1. HfZrNbSe6 in P3m1: rev-vdW-DF2 lattice parameter a 3.659 Å, lattice parameter c 18.45 Å, density 6.494 g/cc, average nearest-neighbor distance ⟨dNN⟩ 2.660 Å
2. sodium ferrite in C2/m, -1% biaxial strain in the (001) plane: PBEsol lattice parameter a 5.276 Å, lattice parameter c 5.609 Å, density 4.492 g/cc, average nearest-neighbor distance ⟨dNN⟩ 2.081 Å, d_min(O–first shell) 1.994 Å, maximum first-shell bond length around oxygen 2.085 Å; vs lab value: unstrained NaFeO2 (phase not stated): density 4.05 g/cm³
3. ZrVPt₂Si₂ in Pmn2₁, spins ferromagnetic: PBE lattice parameter a 3.882 Å, cell parameter along the b axis 6.435 Å, lattice parameter c 7.438 Å, density 10.52 g/cc, average nearest-neighbor distance ⟨dNN⟩ 2.507 Å
4. Ca₃Ni₂Ga₇ in R3̄m: PBE lattice parameter a 5.521 Å, lattice parameter c 25.43 Å